{"formula": "NOP", "sg": "Cc", "xc": "HSE06", "calculated energy gap [eV]": 6.74}
{"formula": "Pb2SeBr2", "sg": "R-3m", "xc": "LDA", "directionally averaged hole effective mass (harmonic mean) [m_0]": 0.392, "Hill shear modulus [GPa]": 12.84, "modulus of elasticity (Hill average) [GPa]": 33.17, "elastic constant C11 [GPa]": 53.20, "elastic constant C12 [GPa]": 17.72}
{"formula": "K2PbTe4Zr", "sg": "P2/m", "xc": "LMBJ", "remark": "doubtful", "conduction-band effective mass [m_0]": 0.63}
{"formula": "CoLaY", "sg": "Immm", "case": "uniaxial strain ε = +0.8% along [100]", "xc": "r2SCAN+rVV10", "calculated energy gap [eV]": 0.00}
{"formula": "AsGa2N", "sg": "P3m1", "case": "(0001) in-plane biaxial strain of +1%", "xc": "PBEsol", "DOS near E_F (about ±0.2 eV) [states/eV per atom]": 0.137, "ħω_p (directional average) [eV]": 2.502, "free-carrier plasma energy in the ab plane [eV]": 2.768, "Drude plasma energy ħω_p along the c axis [eV]": 1.861, "product of resistivity and electron mean free path, averaged over directions [10⁻¹⁶ Ω m²]": 44.50, "basal-plane ρλ [10⁻¹⁶ Ω m²]": 36.19}
{"formula": "Co5Cu4La2Ni", "sg": "Cmmm", "xc": "WC", "remark": "doubtful: it includes the strain energy of another functional's geometry", "ΔH_mix relative to LaNi3Cu2 (P6/mmm) and LaCo3Cu2 (P6/mmm) [meV/atom]": 20.49}
{"formula": "La3H3I2ClBr3", "sg": "Cm", "xc": "rVV10", "mean atomic volume [Å^3/atom]": 27.2}
{"formula": "magnesium selenide", "sg": "R3m", "xc": "r2SCAN", "remark": "without LO-TO splitting", "top zone-centre optical mode [cm^-1]": 317}
{"formula": "VW", "sg": "P21/m", "xc": "r2SCAN", "bulk resistivity at room temperature [μΩ-cm]": 9.5}
{"formula": "CdGe2O4Zn", "sg": "Pm", "xc": "PBEsol", "mean atomic volume [Å^3/atom]": 14.1}
{"formula": "lunar caustic", "sg": "R-3c", "xc": "r2SCANh", "calculated energy gap [eV]": 2.98}
{"formula": "RhSn2", "sg": "I4/mcm", "case": "+3% biaxial strain in the (110) plane, other dimensions held", "xc": "r2SCAN", "DOS near E_F (about ±0.2 eV) [states/eV per atom]": 0.419, "strain energy [meV/atom]": 27.52, "mean biaxial stress (tension positive) [GPa]": 6.856}